PBEsol run on MnCo2InN (space group P4/mmm, No. 123) (remark: doubtful) finished: volume = 10.9 Å³ per atom
rMS-RPBEl run on PtNi4Al5 (space group P4/m, No. 83), biaxially strained by -2% in the (001) plane finished: density of states within about 0.2 eV of the Fermi level = 0.400 states/eV per atom
PBEsol run on Cs2TlAs (space group Amm2) finished: electron effective mass = 0.54 electron masses
M06-HF run on Cd3HgSSe3 (space group Pm, No. 6) finished: onset of strong absorption (10 per μm) = 6.320 eV, reflectance at 589 nm = 10.84 %, refractive index at 589 nm = 1.982, extinction coefficient at 589 nm = 0.000, refractive index at 193 nm = 2.621, extinction coefficient at 193 nm = 0.242
HSE06 run on Ta5WMo6 (space group Immm) finished: volume = 16.3 Å³ per atom
MACE-MPA-0 (machine-learned potential) run on MgSn4Te5 (space group I4/m, No. 87) finished: volume = 31.8 Å³ per atom
r2SCAN run on Ba2HfGeO6 (space group P4/mmm) finished: onset of strong absorption (10 per μm) = 4.770 eV, reflectance at 589 nm = 13.22 %, refractive index at 589 nm = 2.143, extinction coefficient at 589 nm = 0.000, refractive index at 193 nm = 2.699, extinction coefficient at 193 nm = 0.920
r2SCAN run on Ni3ZnO7 (space group R-3, No. 148), biaxially strained by +2% in the (0001) plane finished: computed smallest direct gap = 1.197 eV
r2SCAN0 run on Mg4Zn3CdSe8 (space group C2, No. 5) finished: computed band gap = 3.85 eV
HSE06+D3 run on dinitrogen monoxide (space group Pnma, No. 62), external pressure of 6 GPa finished: lattice constant a = 5.482 Å, lattice constant b = 5.043 Å, lattice constant c = 5.034 Å, density = 2.100 g/cm³, mean distance to the nearest neighbour = 1.142 Å, shortest distance from O to its first shell of neighbours = 1.184 Å; vs experimental value: N2O (solid, Pa-3) at ambient pressure: density = 1.605 g/cm³ (78 K)
PBEsol run on Ti4Co8Sn3Si (space group R-3m, No. 166) finished: volume = 13.0 Å³ per atom
WC run on Nb2AlN (space group P63/mmc), +2.4% biaxial strain in the (10-10) plane finished: density of states within about 0.2 eV of the Fermi level = 0.297 states/eV per atom
r2SCAN run on TiNi2Si6 (space group Immm, No. 71), biaxially strained by +2% in the (010) plane finished: volume = 14.3 Å³ per atom
r2SCAN run on Ti4VAl3 (space group I4/mmm, No. 139), cell parameters taken from Ti4VGa3 finished: bulk modulus = 144 GPa
MS-B86bl run on Ni8In (space group I4/mmm, No. 139), moments aligned ferromagnetically (remark: doubtful: it includes the strain energy of another functional's geometry) finished: formation energy = 0.01 eV per atom
HSE06 run on B20 CoSi (space group P213), +1% uniaxial strain along [111] finished: energy relative to the unstrained cell = 1.036 meV/atom, uniaxial stress, positive in tension = 3.442 GPa
sX-LDA run on TiSi3C4 (space group Amm2) finished: computed smallest direct gap = 2.275 eV
HSE06 run on UPd2Si2 (space group I4/mmm, No. 139) (remark: doubtful: it includes the strain energy of another functional's geometry) finished: formation energy = -0.92 eV per atom
PBEsol run on La3Ga4 (space group Immm, No. 71) finished: density of states within about 0.2 eV of the Fermi level = 0.733 states/eV per atom
PBEsol run on LaLuO3 (space group P3m1) finished: density = 8.412 g/cm³, mean distance to the nearest neighbour = 2.270 Å, lattice constant a = 3.748 Å, lattice constant c = 5.873 Å, mean distance from the Lu site to its 4 nearest neighbours = 2.183 Å
PBEsol run on Zr2FeSi2 (space group C2/m), -0.5% uniaxial strain along [001] finished: density of states within about 0.2 eV of the Fermi level = 0.549 states/eV per atom, energy relative to the unstrained cell = 0.276 meV/atom, uniaxial stress, positive in tension = -1.230 GPa
GW (G0W0@r2SCAN) run on Zn5OTe4 (space group I-4, No. 82) finished: onset of strong absorption (10 per μm) = 2.701 eV, reflectance at 589 nm = 26.06 %, refractive index at 589 nm = 3.075, extinction coefficient at 589 nm = 0.167, refractive index at 193 nm = 1.969, extinction coefficient at 193 nm = 2.336
PBEsol+SOC run on TiMnCoPt (space group Pmmm, No. 47) finished: density of states within about 0.2 eV of the Fermi level = 0.976 states/eV per atom, largest spin moment on one atom = 2.832 μB, largest orbital moment on one atom, in size = 0.051 μB
r2SCAN run on Ga4AlInN6 (space group R3, No. 146), biaxially strained by -1% in the (11-20) plane finished: energy relative to the unstrained cell = 2.915 meV/atom, mean in-plane stress, positive in tension = -3.779 GPa
PET-OMat-S (machine-learned potential) run on U2CoS5 (space group C2/c, No. 15), biaxially strained by +4.5% in the (001) plane finished: energy relative to the unstrained cell = 22.08 meV/atom, mean in-plane stress, positive in tension = 3.831 GPa
vdW-DF-cx run on PbZn2O3 (space group Immm, No. 71) finished: bulk modulus = 137 GPa
LDA run on Sn2GeSiN4 (space group I-42m, No. 121) finished: density of states within about 0.2 eV of the Fermi level = 0.345 states/eV per atom
PBEsol run on Na3NO3Se (space group R3c, No. 161) (remark: doubtful) finished: lattice constant c = 11.62 Å
PBEsol run on Rh3Co2 (space group Cmmm, No. 65) finished: lattice constant a = 3.900 Å, lattice constant b = 12.27 Å, lattice constant c = 2.604 Å, density = 11.37 g/cm³, mean distance to the nearest neighbour = 2.443 Å
HSE06 run on Ni4CuIn (space group F-43m) finished: density of states within about 0.2 eV of the Fermi level = 0.633 states/eV per atom
PET-OMAD-S (machine-learned potential) run on Hf6C (space group P-31m) finished: formation energy = -0.26 eV per atom
SevenNet-0 (machine-learned potential) run on YSc7N8 (space group R-3m, No. 166) finished: lowest optical phonon at the zone centre (negative if imaginary) = 66.28 cm⁻¹